First-principles data

Within r2SCAN meta-GGA, Cd at the [1-100](11-21) STGB in hcp Ti (tilt axis [1-100], boundary plane (11-21)) (solute on the Ti site 2.4 Å away from the interface plane, boundary area of 0.74 nm² per solute atom) (remark: this method missed its lab check) is found to have an energy of the segregated solute minus that of the solute on a substitutional site in bulk Ti of 0.00 eV.